Within r²SCAN, CrIrO$_4$ [I4$_1$md] is found to have a ΔE$_f$ of -1.57 eV atom⁻¹.
the 2D heterostructure gallium(II) sulfide/bismuth tellurobromide was studied in HSE06 with r2SCAN's spin-orbit shift, where its calculated energy gap of the top layer equals 3.30 eV.
Within r2SCAN+rVV10, R-3m PtCoO2(0001) on Pm-3n V3Ge(100) is found to have a work of separation of 6.31 J/m², a shortest interfacial contact distance of 2.49 Å and an interfacial contact potential of 1.07 eV.
a titanium carbide (100) [Fm$\bar{3}$m]/Ta$_2$GaC(0001) [P6$_3$/mmc] stack, coincidence cell 2 was studied in r2SCAN+rVV10, where its work of separation equals 4.12 J/m², its shortest interfacial contact distance equals 2.22 Å and its interfacial contact potential equals -0.490 eV.